Calculated properties

Task: estimate the LDA result for MoTaS3Te in P3m1.
Answer: electronic DOS in a window of about ±0.2 eV centered on the Fermi energy 0.436 states/eV per atom

Task: estimate the r2SCAN result for the indium selenide In2Se in R-3m.
Answer: electronic DOS in a window of about ±0.2 eV centered on the Fermi energy 0.298 states/eV per atom

Q: What does r2SCAN give for RhCu3Al4 intermetallic in P4/mmm?
A: The electronic DOS in a window of about ±0.2 eV centered on the Fermi energy is 0.310 states/eV per atom.

Task: estimate the LDA result for CoPt4Ni intermetallic in P4/mmm.
Answer: electronic DOS in a window of about ±0.2 eV centered on the Fermi energy 1.398 states/eV per atom, degree of spin polarisation around EF -31.08 % and largest local spin magnetic moment μ_spin 1.855 Bohr magnetons

Task: estimate the PBEsol result for quaternary Heusler AlNiCoMn.
Answer: electronic DOS in a window of about ±0.2 eV centered on the Fermi energy 0.567 states/eV per atom, mean magnitude of the group velocity on the Fermi surface 3.696 10⁵ m/s, degree of spin polarisation around EF -14.83 %, VRH shear modulus G 90.77 GPa, Hill Young's modulus EH 234.2 GPa and c11 244.1 GPa

Q: What does r2SCAN give for Co2NiIn2 intermetallic in R3m?
A: The electronic DOS in a window of about ±0.2 eV centered on the Fermi energy is 0.615 states/eV per atom, the degree of spin polarisation around EF is -56.64 % and the largest local spin magnetic moment μ_spin is 1.850 Bohr magnetons.

Q: What does PBEsol give for CuAgSn8 intermetallic in C222?
A: The electronic DOS in a window of about ±0.2 eV centered on the Fermi energy is 0.471 states/eV per atom.

Q: What does HSE06 give for the lanthanum carbide LaC in I-43m?
A: The electronic DOS in a window of about ±0.2 eV centered on the Fermi energy is 0.526 states/eV per atom.